Computed values

r2SCAN meta-GGA run on In1 O6 Sr2 Tc1 (space group P2₁/c) finished: distance between the nearest technetium and oxygen atoms = 1.94 Å, distance between the nearest indium and oxygen atoms = 2.12 Å, distance between the nearest strontium and oxygen atoms = 2.51 Å
r2SCAN+rVV10 run on P1 S4 Sr1 (space group P1̄) finished: distance between the nearest phosphorus and sulfur atoms = 2.00 Å, nearest-neighbour S–S distance = 2.11 Å, distance between the nearest strontium and sulfur atoms = 3.04 Å
r2SCAN meta-GGA run on Al1 Cu1 Hf1 S4 (space group Imma) finished: distance between the nearest copper and sulfur atoms = 2.30 Å, distance between the nearest aluminum and sulfur atoms = 2.43 Å, distance between the nearest hafnium and sulfur atoms = 2.53 Å
r2SCAN+U run on Cu2 Mn1 O5 (space group P1̄) finished: distance between the nearest manganese and oxygen atoms = 1.64 Å, distance between the nearest copper and oxygen atoms = 1.85 Å